DFT results

BaRh$_2$Zn [R3m], (11$\bar{2}$0) slab, slab thickness = 8.7 Å by HSE06 -> calculated band gap 0.00 eV
La6Co2Ni [P-31m] by AM05 -> calculated band gap 0.00 eV
BaPt$_2$GeBi [P2$_1$/m], (0 1 0) slab, slab thickness = 4.7 Å by HSE06 -> calculated band gap 0.00 eV
Cs2Mg2Zn6As3P3 [C2] by HSE06 -> calculated band gap 1.17 eV
PtFe$_5$ [P$\bar{1}$] by HSE06 -> calculated band gap 0.00 eV
Lu4Sc2Zn5Si [Cm] by vdW-DF-cx -> calculated band gap 0.00 eV
CsRb$_2$Ag$_3$P$_2$ [R$\bar{3}$m] by DD-r²SCANH -> calculated band gap 2.37 eV
BaAu$_2$P$_4$ [Fddd] by HSE06 -> calculated band gap 0.68 eV